DFT results

| Crystal | Space group | System | Theory | Remark | Separation between the bromine atom and each of its 3 nearest carbon atoms [angstrom] | Br–C distance (4th nearest C atom) [angstrom] |
|---|---|---|---|---|---|---|
| C | Fd-3m, cubic | Br substitutional, charge +1 | DFT-HSE06 | from a small supercell, whose images affect the defect strongly | 1.82 | 1.94 |